DFT results

crystal & space group & case & method & calculated band gap [eV] \\
\hline
MgS$_{7}$SeZn$_{7}$ & P3m1, #156 & fixed CdZn$_{7}$S$_{7}$Se cell & GW (G0W0 from PBE) & 3.02 \\
S$_{3}$Se$_{2}$TeZr$_{3}$ & Cm, #8 & biaxial ε$_{∥}$ = +1.5%, (001) plane & HSE06+D3(BJ) & 0.74 \\